alpha-silicon nitride [P31c], H_N, on the 2a site with 3 Si neighbours at a mean 1.73 Å by DD-RSH-CAM (remark: a charge may not be stable) -> trap level E_t − E_v (0/-1) 4.94 eV, trap depth E_c − E_t (0/-1) 2.32 eV, trap level E_t − E_v (-1/-2) 4.97 eV, trap depth E_c − E_t (-1/-2) 2.28 eV
vacancy of Se in free-standing monolayer WSe2 (2H) under 2% biaxial compression by rev-vdW-DF2 (remark: such values missed their lab check) -> trap level E_t − E_v (0/-1) 1.53 eV, trap depth E_c − E_t (0/-1) 0.02 eV, (0/-1) transition level referenced to vacuum -3.71 eV
zincblende aluminum arsenide [F4̄3m], Al_As, in its lowest form at each charge by DD-r2SCAN (remark: not checked against measurements) -> trap level E_t − E_v (0/-1) 1.29 eV, pressure dependence of the (0/-1) level above E_V, d(E_T − E_V)/dP 3 meV/GPa, d[E_C − ε(0/-1)]/dP -21 meV/GPa
beta-gallium(III) oxide, V_Ga, on the Ga site with 4 O neighbours at a mean 1.84 Å, net spin 2 μB at charge -1 and 1 μB at charge -2, in a metastable form at charge -1 by HSE06 hybrid DFT (remark: one charge is never the lowest (negative U)) -> trap level E_t − E_v (-1/-2) 1.55 eV, trap depth E_c − E_t (-1/-2) 2.65 eV
Ru adsorbed on free-standing single-layer 2H-WS₂ by dielectric-dependent range-separated hybrid r2SCAN (remark: such values missed their lab check) -> trap level E_t − E_v (+1/0) 1.08 eV, trap depth E_c − E_t (+1/0) 1.84 eV, (+1/0) transition level referenced to vacuum -5.35 eV, trap level E_t − E_v (0/-1) 2.35 eV, trap depth E_c − E_t (0/-1) 0.58 eV, (0/-1) transition level referenced to vacuum -4.08 eV
4H-silicon carbide, O_C-O_C complex, in its lowest form at each charge by DD-r2SCAN (remark: not checked against measurements) -> trap level E_t − E_v (+2/0) 2.52 eV, pressure dependence of the (+2/0) level above E_V, d(E_T − E_V)/dP 6 meV/GPa, d[E_C − ε(+2/0)]/dP -3 meV/GPa
monoclinic ordered Sc₀.₁₂₅Al₀.₈₇₅N [Cm], Asᵢ, an ordered alloy by DD-RSH-CAM (remark: a lower state may be missing; this method missed its lab check) -> trap level E_t − E_v (+3/+1) 2.60 eV, trap depth E_c − E_t (+3/+1) 3.41 eV, trap level E_t − E_v (+1/0) 2.73 eV, trap depth E_c − E_t (+1/0) 3.28 eV, trap level E_t − E_v (0/-1) 4.09 eV, trap depth E_c − E_t (0/-1) 1.92 eV
α-quartz silicon dioxide, Nᵢ, in its lowest form at each charge by r2SCAN meta-GGA (remark: not checked against measurements) -> trap level E_t − E_v (0/-1) 3.96 eV, pressure dependence of the (0/-1) level above E_V, d(E_T − E_V)/dP -80 meV/GPa, d[E_C − ε(0/-1)]/dP 173 meV/GPa
monoclinic WO₃ (tungsten(VI) oxide) [P2₁/c], Hf_W by r2SCAN with HSE06 band edges (remark: spin-orbit coupling matters here, and is left out; less sure for a partly filled d or f shell; the host's gap is unsure) -> trap level E_t − E_v (+2/+1) 0.71 eV, trap depth E_c − E_t (+2/+1) 2.40 eV
monoclinic InGaZnO₄ (IGZO) [P2/m], Hᵢ-V_Ga complex, with its cations ordered, net spin 1 μB at charge +1 and 0 μB at charge 0 by DD-r2SCAN (remark: one charge is never the lowest (negative U)) -> trap level E_t − E_v (+1/0) 2.00 eV, trap depth E_c − E_t (+1/0) 2.09 eV
wurtzite cadmium selenide [P6₃mc], Cuᵢ by DD-RSH-CAM + a hydrogenic model with r2SCAN's band mass (remark: a lower state may be missing; spin-orbit coupling matters here, and is left out; less sure for a partly filled d or f shell; this method missed its lab check) -> trap level E_t − E_v (+1/0) 2.09 eV, trap depth E_c − E_t (+1/0) 0.02 eV
rhombohedral aluminium fluoride, Ga_Al by DD-RSH-CAM (remark: the host's gap may be too wide) -> trap level E_t − E_v (0/-2) 13.35 eV, trap depth E_c − E_t (0/-2) 2.17 eV
CaF2 [Fm-3m], interstitial Ru by r2SCAN with HSE06 band edges (remark: a lower state may be missing; less sure for a partly filled d or f shell; an unsure finite-size correction; a charge may not be stable; the host's gap may be too narrow) -> trap level E_t − E_v (-2/-3) 9.07 eV, trap depth E_c − E_t (-2/-3) 0.37 eV
diamond cubic silicon [Fd3̄m], Hᵢ-V_Si complex, in its lowest form at each charge by HSE06 hybrid DFT -> trap level E_t − E_v (+1/0) 0.19 eV, pressure dependence of the (+1/0) level above E_V, d(E_T − E_V)/dP -39 meV/GPa, d[E_C − ε(+1/0)]/dP 21 meV/GPa
wurtzite BeO [P63mc], Y on Be's site by DD-RSH-CAM (remark: the host's gap may be too wide; the carriers may be the host's own; this method missed its lab check) -> trap level E_t − E_v (+1/0) 9.16 eV, trap depth E_c − E_t (+1/0) 2.52 eV
substitutional V at the Mo site in freestanding monolayer 2H-MoS₂ under 2% biaxial tensile strain by HSE06 hybrid DFT (remark: the carrier is lower when delocalised; such values missed their lab check) -> trap level E_t − E_v (+1/0) -0.31 eV, trap depth E_c − E_t (+1/0) 2.06 eV, (+1/0) transition level referenced to vacuum -6.58 eV
wurtzite gallium(III) nitride [P6₃mc], Irᵢ, in its lowest form at each charge by DD-r2SCAN (remark: not checked against measurements) -> trap level E_t − E_v (+3/+1) 1.39 eV, pressure dependence of the (+3/+1) level above E_V, d(E_T − E_V)/dP 18 meV/GPa, d[E_C − ε(+3/+1)]/dP 20 meV/GPa
sinoite (disilicon dinitride oxide), S_O by r2SCAN with HSE06 band edges (remark: the host's gap may be too narrow; the carriers probably lie mostly on the host's atoms) -> trap level E_t − E_v (0/-2) 5.98 eV, trap depth E_c − E_t (0/-2) 0.64 eV
BN [F-43m], B on N's site, in its lowest form at each charge by DD-r2SCAN (remark: not checked against measurements) -> trap level E_t − E_v (-1/-2) 4.32 eV, pressure dependence of the (-1/-2) level above E_V, d(E_T − E_V)/dP 5 meV/GPa, d[E_C − ε(-1/-2)]/dP -1 meV/GPa
substitutional defect Na_Sn in an unsupported 1T-SnS₂ sheet one monolayer thick by r2SCAN+rVV10 + spin-orbit coupling (remark: the same atoms are lower as another defect; such values missed their lab check) -> trap level E_t − E_v (0/-1) 1.24 eV, trap depth E_c − E_t (0/-1) 0.71 eV, (0/-1) transition level referenced to vacuum -5.87 eV
alpha-arsenic tritelluride [C2/m], I_Te, on the 4i site with 3 As neighbours at a mean 2.82 Å by r2SCAN+rVV10 with HSE06 band edges (remark: a lower state may be missing; spin-orbit coupling matters here, and is left out; this method missed its lab check) -> trap level E_t − E_v (+1/-1) 0.43 eV, trap depth E_c − E_t (+1/-1) 0.33 eV
interstitially incorporated Al in amorphous Na₂Si₂O₅, mean over cells' lowest sites by r2SCAN meta-GGA (remark: not checked against measurements; a learned potential made the glass; charge or spin leaves the guest in some cells; a charge between them is left out, as it didn't stay on the guest) -> trap level E_t − E_v (+3/+1) 3.26 eV
amorphous SiOₓ (x = 1.5) containing one interstitial Mg atom, mean over cells' lowest sites by DD-PBE0 on r2SCAN geometries (remark: not checked against measurements; the glass is a bond-switching model) -> trap level E_t − E_v (+2/0) 2.70 eV
bixbyite indium(III) oxide [Ia3̄], V_O, in its lowest form at each charge by r2SCAN meta-GGA (remark: one charge would lose its carrier to a band; not checked against measurements) -> trap level E_t − E_v (+2/+1) 1.69 eV, pressure dependence of the (+2/+1) level above E_V, d(E_T − E_V)/dP 2 meV/GPa, d[E_C − ε(+2/+1)]/dP 32 meV/GPa